{"formula": "Zn2SiO4-V", "case": "point defect Cu_{Zn} (site 2 of 3), 1 in 8", "xc": "AM05", "net spin moment of the cell [μB]": 1, "largest spin moment on one atom [μB]": 0.588}
{"formula": "clinopyroxene MgGeO3", "case": "point defect Ag_{Mg} (site 1 of 2), 1 in 8", "xc": "GGA-PBEsol", "net spin moment of the cell [μB]": 1, "largest spin moment on one atom [μB]": 0.467}
{"formula": "NaCuMnSe2", "sg": "Cm", "case": "neutral Mn vacancy, 30-atom cell", "xc": "r²SCAN", "remark": "doubtful: the moment doesn't fit the electron count, so bands are partly filled on this k-mesh", "net spin moment of the cell [μB]": 4.574, "largest spin moment on one atom [μB]": 4.150}
{"formula": "Ni2VPO7", "sg": "Cm", "case": "point defect Pd_{Ni}, 1 in 6", "xc": "GGA-PBEsol", "remark": "doubtful: a missing or small moment may come from starting with too little spin, or none", "net spin moment of the cell [μB]": 10}
{"formula": "Ir3In7", "sg": "Im-3m", "case": "neutral In interstitial, 40-atom cell", "xc": "HSEsol", "remark": "doubtful", "net spin moment of the cell [μB]": 1}
{"formula": "GdSI", "case": "point defect Bi_{S} in a sheet, 1 in 12", "xc": "r²SCAN", "remark": "doubtful: the run may have ended in a false, metastable or unconverged electronic or spin state", "net spin moment of the cell [μB]": 85}
{"formula": "Ba3Ti2PbO9", "sg": "P-3m1", "case": "neutral point defect Va_{Ba} (site 2 of 2), 30-atom cell", "xc": "SOGGA", "remark": "doubtful: the moment doesn't fit the electron count, so bands are partly filled on this k-mesh", "net spin moment of the cell [μB]": 1.472, "largest spin moment on one atom [μB]": 0.133}
{"formula": "Sr3NiPbO6", "sg": "R-3c", "case": "point defect S_{O}, 1 in 24", "xc": "GGA-PBEsol", "net spin moment of the cell [μB]": 7.932, "largest spin moment on one atom [μB]": 1.497}
{"formula": "Ca3MoO6", "sg": "R-3", "case": "point defect P_{O} (site 1 of 2), 1 in 24", "xc": "GGA-PBEsol", "net spin moment of the cell [μB]": 1, "largest spin moment on one atom [μB]": 0.449}
{"formula": "Fe2O3", "sg": "R-3c", "case": "point defect F_{O}, 4.17% F", "xc": "r2SCAN+rVV10", "remark": "doubtful: the cells may be in different spin or electronic states, so their differences needn't come from the stated change", "net spin moment of the cell [μB]": 79}
{"formula": "SnGe5", "sg": "P63mc", "case": "P substituting for Ge (site 4 of 5), 1 in 40", "xc": "r2SCAN+rVV10", "remark": "doubtful: the moment doesn't fit the electron count, so bands are partly filled on this k-mesh", "net spin moment of the cell [μB]": 0.513, "largest spin moment on one atom [μB]": 0.045}
{"formula": "Fe2Ge3", "sg": "P-4c2", "case": "point defect Bi_{Ge} (5-fold site), 1 in 24", "xc": "GGA-PBEsol", "remark": "doubtful: the moment doesn't fit the electron count, so bands are partly filled on this k-mesh", "net spin moment of the cell [μB]": 0.824, "largest spin moment on one atom [μB]": 0.167}
{"formula": "β-GaS", "case": "point defect Cd_{Ga}, 1 in 16", "xc": "LDA", "remark": "doubtful", "net spin moment of the cell [μB]": 0.284, "largest spin moment on one atom [μB]": 0.057}
{"formula": "RaMoF6", "sg": "R-3m", "case": "O substituting for F, 1 in 18", "xc": "r2SCAN0", "net spin moment of the cell [μB]": 5, "largest spin moment on one atom [μB]": 1.270}
{"formula": "NbCo4Cu", "sg": "F-43m", "case": "point defect Zn_{Co}, 1 in 16", "xc": "HSE", "remark": "doubtful", "net spin moment of the cell [μB]": 21.63}
{"formula": "ordered Sc0.4Ga0.2Al0.4N", "sg": "R3m", "case": "point defect Hg_{Al} (site 2 of 2), 1 in 8", "xc": "LDA", "remark": "doubtful", "net spin moment of the cell [μB]": 0.374, "largest spin moment on one atom [μB]": 0.049}
{"formula": "AgCuFe2O4", "sg": "P-6m2", "case": "point defect Mn_{Ag}, 1 in 4", "xc": "r²SCAN", "net spin moment of the cell [μB]": 44, "largest spin moment on one atom [μB]": 4.028}
{"formula": "Cd3Zn4O7", "sg": "Cm", "case": "neutral point defect Va_{Cd} (site 1 of 3), 28-atom cell", "xc": "WC", "net spin moment of the cell [μB]": 1.947, "largest spin moment on one atom [μB]": 0.429}
{"formula": "chalcopyrite CuBS2", "case": "point defect Ti_{Cu}, 25% Ti", "xc": "PBEsol+SOC", "remark": "doubtful: the moment doesn't fit the electron count, so bands are partly filled on this k-mesh", "net spin moment of the cell [μB]": 2.836, "largest spin moment on one atom [μB]": 1.588, "largest orbital moment on one atom, in size [μB]": 0.024}
{"formula": "Sr2Zn2Sb2O", "sg": "P63/mmc", "case": "neutral point defect Sr_{i}, 42-atom cell", "xc": "PBEsol+D3", "remark": "doubtful", "net spin moment of the cell [μB]": 0.000}
{"formula": "CsNiC2N2Br", "sg": "I4/mmm", "case": "neutral point defect Va_{N}, 28-atom cell", "xc": "BEEF-vdW", "net spin moment of the cell [μB]": 4.938, "largest spin moment on one atom [μB]": 1.501}
{"formula": "YBiO3", "sg": "C2/c", "case": "point defect Sn_{Bi}, 1 in 8", "xc": "LDA", "net spin moment of the cell [μB]": 1, "largest spin moment on one atom [μB]": 0.398}
{"formula": "Ga2AlBP4", "sg": "P3m1", "case": "neutral Ga vacancy (site 1 of 2), 32-atom cell", "xc": "WC", "remark": "doubtful", "net spin moment of the cell [μB]": 1.038}
{"formula": "SrMgS2O8", "sg": "R-3", "case": "N substituting for O (3-fold site), 1 in 24", "xc": "r²SCAN", "net spin moment of the cell [μB]": 1, "largest spin moment on one atom [μB]": 0.540}